First-principles data

A Bi atom (in C6H18BiClSbSi2; bonded to Cl and Sb, and to O of the surface) of the adsorbed product of the step O-BiCl2* + Sb(SiMe3)3 → O-BiCl(Sb(SiMe3)2)* + SiMe3Cl (earlier: BiCl3 binds at O-H and loses Cl as HCl) on α-cristobalite SiO2(101) with 4.9 single silanols per nm² (coverage 0.61 per nm²) was studied in PBEsol ΔSCF on r2SCAN+rVV10 geometries (remark: its lab check passed, but had no case like this; its calibration, in a metal, may not carry over; the product may have lower forms; less sure, as electrons probably drifted into a level that the hole pulls down), where its Bi 4f7/2 binding energy (referenced to the vacuum level of the adsorbate-free surface, calibrated to one measured line) equals 164.39 eV.
Within r2SCAN on HSE06 geometries, an aluminum–tantalum defect pair (Al_{Hf}–Ta_{Hf}) in hafnium dioxide (space group Pca21) (charge -1, spin 1/2, about C1 symmetry, nucleus: Ta with 7 O at 1.97 to 2.33 Å, part of the defect and with the most spin) (remark: the electron may be partly the host's own) is found to have a spin-up minus spin-down electron count in the atom's Voronoi cell of 0.683 electrons.